{"formula": "scandium titanium zinc carbide ScTi2ZnC", "sg": "P4/mmm, no. 123", "xc": "r2SCAN", "ε2^inter(3 eV)": 12, "ε2^inter(5 eV)": 9.6}
{"formula": "potassium uranium ruthenium oxide K2URuO6", "sg": "Fm-3m, no. 225", "xc": "r2SCAN", "ε2^inter(3 eV)": 3.2, "ε2^inter(5 eV)": 2.8}
{"formula": "intermetallic YScRuIr", "sg": "F-43m, no. 216", "xc": "r2SCAN", "ε2^inter(3 eV)": 8.6, "ε2^inter(5 eV)": 11}
{"formula": "intermetallic CoPd", "sg": "R-3m, no. 166", "xc": "r2SCAN", "ε2^inter(0.5 eV)": 42, "ε2^inter(0.75 eV)": 39, "ε2^inter(1 eV)": 38, "ε2^inter(1.25 eV)": 40, "ε2^inter(1.5 eV)": 30, "ε2^inter(2 eV)": 22}
{"formula": "intermetallic YRh2In5", "sg": "Immm, no. 71", "xc": "r2SCAN", "ε2^inter(3 eV)": 14, "ε2^inter(5 eV)": 8.7}
{"formula": "intermetallic Y2Pd3AgSn4", "sg": "P-4m2, no. 115", "xc": "r2SCAN", "ε2^inter(0.5 eV)": 33, "ε2^inter(0.75 eV)": 33, "ε2^inter(1 eV)": 25, "ε2^inter(1.25 eV)": 19, "ε2^inter(1.5 eV)": 17, "ε2^inter(2 eV)": 12}
{"formula": "Zr4NbRu5", "sg": "P4/mmm", "xc": "r2SCAN", "ε2^inter(0.5 eV)": 64, "ε2^inter(0.75 eV)": 44, "ε2^inter(1 eV)": 30, "ε2^inter(1.25 eV)": 26, "ε2^inter(1.5 eV)": 25, "ε2^inter(2 eV)": 24}
{"formula": "scandium gallium telluride Sc3GaTe2", "sg": "C2/m, no. 12", "xc": "r2SCAN", "ε2^inter(3 eV)": 11, "ε2^inter(5 eV)": 8.1}
{"formula": "intermetallic Sc2Pd3Au2", "sg": "C2/m, no. 12", "xc": "r2SCAN", "ε2^inter(3 eV)": 16, "ε2^inter(5 eV)": 8.2}
{"formula": "intermetallic ScPdPtCu", "sg": "F-43m, no. 216", "xc": "r2SCAN", "ε2^inter(0.5 eV)": 108, "ε2^inter(0.75 eV)": 71, "ε2^inter(1 eV)": 24, "ε2^inter(1.25 eV)": 13, "ε2^inter(1.5 eV)": 14, "ε2^inter(2 eV)": 15}
{"formula": "hafnium gallium sulfide Hf5Ga3S", "sg": "P6_3/mcm, no. 193", "xc": "r2SCAN", "ε2^inter(0.5 eV)": 52, "ε2^inter(0.75 eV)": 38, "ε2^inter(1 eV)": 22, "ε2^inter(1.25 eV)": 20, "ε2^inter(1.5 eV)": 21, "ε2^inter(2 eV)": 20}
{"formula": "intermetallic La2NiAg", "sg": "P4/mmm, no. 123", "xc": "r2SCAN", "ε2^inter(3 eV)": 11, "ε2^inter(5 eV)": 6.9}
{"formula": "yttrium cobalt ruthenium boride YCoRuB2", "sg": "I-4m2, no. 119", "xc": "r2SCAN", "ε2^inter(3 eV)": 9.4, "ε2^inter(5 eV)": 8.4}
{"formula": "ZrTeS", "sg": "P3m1, no. 156", "xc": "r²SCAN+rVV10", "ε2^inter(3 eV)": 5.1, "ε2^inter(5 eV)": 8.9}
{"formula": "intermetallic Y3Cu11", "sg": "Immm, no. 71", "xc": "r2SCAN", "ε2^inter(3 eV)": 9.1, "ε2^inter(5 eV)": 5.0}
{"formula": "Sr2Pd4GeP3", "sg": "P-4m2, no. 115", "xc": "r2SCAN", "ε2^inter(3 eV)": 3.6, "ε2^inter(5 eV)": 6.7}
{"formula": "intermetallic BaMgAu4Ga2", "sg": "R-3m, no. 166", "xc": "r2SCAN", "ε2^inter(0.5 eV)": 60, "ε2^inter(0.75 eV)": 41, "ε2^inter(1 eV)": 40, "ε2^inter(1.25 eV)": 32, "ε2^inter(1.5 eV)": 21, "ε2^inter(2 eV)": 15}
{"formula": "intermetallic TiMoIr6", "sg": "P4/mmm, no. 123", "xc": "r2SCAN", "ε2^inter(3 eV)": 37, "ε2^inter(5 eV)": 11}
{"formula": "Sc3Zr2Zn3", "sg": "Immm", "xc": "r2SCAN", "ε2^inter(3 eV)": 14, "ε2^inter(5 eV)": 7.0}
{"formula": "intermetallic LaTiNbIr2", "sg": "I-4m2, no. 119", "xc": "r2SCAN", "ε2^inter(3 eV)": 13, "ε2^inter(5 eV)": 14}
{"formula": "intermetallic MgAu14Zn", "sg": "P4/mmm, no. 123", "xc": "r2SCAN", "ε2^inter(0.5 eV)": 74, "ε2^inter(0.75 eV)": 28, "ε2^inter(1 eV)": 13, "ε2^inter(1.25 eV)": 7.6, "ε2^inter(1.5 eV)": 5.2, "ε2^inter(2 eV)": 3.0}
{"formula": "Y4SnC2S", "sg": "P-6m2, no. 187", "xc": "r2SCAN", "ε2^inter(3 eV)": 6.2, "ε2^inter(5 eV)": 8.2}
{"formula": "intermetallic Ti2CuGa3", "sg": "Fmmm, no. 69", "xc": "r2SCAN", "ε2^inter(3 eV)": 14, "ε2^inter(5 eV)": 19}
{"formula": "intermetallic BaIrCu2", "sg": "R-3m, no. 166", "xc": "r2SCAN", "ε2^inter(0.5 eV)": 16, "ε2^inter(0.75 eV)": 31, "ε2^inter(1 eV)": 25, "ε2^inter(1.25 eV)": 19, "ε2^inter(1.5 eV)": 18, "ε2^inter(2 eV)": 17}
{"formula": "Sr2AuTe", "sg": "Cmcm", "xc": "r²SCAN+rVV10", "ε2^inter(3 eV)": 7.9, "ε2^inter(5 eV)": 5.3}
{"formula": "intermetallic CuAuGa2", "sg": "Imm2, no. 44", "xc": "r2SCAN", "ε2^inter(0.5 eV)": 15, "ε2^inter(0.75 eV)": 19, "ε2^inter(1 eV)": 24, "ε2^inter(1.25 eV)": 67, "ε2^inter(1.5 eV)": 54, "ε2^inter(2 eV)": 33}
{"formula": "lanthanum platinum boride LaPt3B", "sg": "P4mm, no. 99", "xc": "r2SCAN", "ε2^inter(3 eV)": 15, "ε2^inter(5 eV)": 8.0}
{"formula": "radium silver selenide RaAg6Se4", "sg": "I4/mmm, no. 139", "xc": "r2SCAN", "ε2^inter(3 eV)": 4.9, "ε2^inter(5 eV)": 7.7}
{"formula": "intermetallic TiPd3Cu", "sg": "Cmcm, no. 63", "xc": "r2SCAN", "ε2^inter(0.5 eV)": 61, "ε2^inter(0.75 eV)": 31, "ε2^inter(1 eV)": 33, "ε2^inter(1.25 eV)": 33, "ε2^inter(1.5 eV)": 35, "ε2^inter(2 eV)": 30}
{"formula": "cesium gold hydride Cs2Au3H6", "sg": "C2/m, no. 12", "xc": "r2SCAN", "ε2^inter(3 eV)": 2.8, "ε2^inter(5 eV)": 2.9}
{"formula": "La2Ge3Si", "sg": "Imm2, no. 44", "xc": "r2SCAN", "ε2^inter(3 eV)": 12, "ε2^inter(5 eV)": 10}
{"formula": "intermetallic Zr5Nb", "sg": "Cmmm, no. 65", "xc": "r2SCAN", "ε2^inter(3 eV)": 17, "ε2^inter(5 eV)": 9.3}